crystal & symmetry & system & functional & result \\
\hline
ordered Hg0.25Zn0.75S & P3m1 & -2% biaxial strain in the (0001) plane & GGA-PBEsol & frequency of the lowest Γ-point optical mode (negative values denote imaginary frequencies) 28.64 cm⁻¹ \\
MgAl2P2 & P63/mmc & - & r²SCAN & unit cell dimension a 3.722 Å; c-axis length 16.18 Å; mass density 2.400 g/cm3; mean nearest-neighbor separation 2.465 Å \\